DFT results

HISS predicts that a C dangling bond (backed by three Si) near the interface of SiO2 on the polar faces of 4H-SiC (0.8 Å into the 4H-SiC from interface 2, the C face, (000-1), of 4H-SiC against SiO2, total charge 0, reaction: C• + H2 → C-H + H) (remark: one path at one site in one model; the same calculation in HSE06 missed its lab check) has an energy of the initial state relative to the neutral dangling bond alone and H2 in the gas of 0.03 eV, an energy of the transition state relative to the neutral dangling bond alone and H2 in the gas of 0.76 eV, an energy of the final state relative to the neutral dangling bond alone and H2 in the gas of 0.11 eV and a reaction energy from separated reactants to separated products of 0.08 eV.